First-principles data

We ran rVV10 on Zr₂Pt₃Se₁₀ (space group #12) and found that its computed minimum direct band gap is 0.391 eV.
When Ga substituting for Si in TaMn2Si (space group Fm-3m) (1 in 8) is calculated with HSE12 (remark: doubtful: the cells may be in different spin or electronic states, so their differences needn't come from the stated change), the electronic DOS in a window of about ±0.4 eV centered on the Fermi energy is 0.161 states/eV per atom and the highest spin magnetic moment among all atomic sites is 0.840 μB.
We ran AM05 on a neutral Ge vacancy defect (Vac_Ge) (site 2 of 2) in Zr₂Ge (space group #157) (27-atom cell, Ge-rich) (remark: doubtful: it includes the strain energy of another functional's geometry) and found that its ΔE_f is 4.1 eV.
When the (11-20) surface of ZrNb3Al2C2 (space group P3m1) (6.3 Å film) is calculated with DFT-r2SCAN, the mean nearest-neighbour (NN) spacing is 2.249 Å, the film thickness measured between the outermost atomic centers is 5.034 Å and the minimum interatomic distance is 2.023 Å.
We ran DFT-HSE06 on the (101) surface of ZrTa2Al4 (space group I4/mmm) (12.6 Å film) and found that its work function is 4.5 eV.
When neutral Te on the Bi site (Te_Bi) (site 1 of 2) in InBi₄Te₇ (space group #164) (36-atom cell) is calculated with r²SCAN+D3(BJ), the average outward displacement of the defect's nearest neighbors is -0.033 Å and the maximum atomic displacement in the host lattice is 0.130 Å.
When Sr2ZnNAs (space group P21/m) is calculated with MS-PBEl (remark: doubtful: it includes the strain energy of another functional's geometry), the formation enthalpy is -0.8 eV atom⁻¹.
When Er substituting for Mo in scheelite-type CaMoO4 (space group I41/a) (1 in 8) is calculated with DFT-r2SCAN, the total spin moment per cell is 6 μB and the highest spin magnetic moment among all atomic sites is 3.075 μB.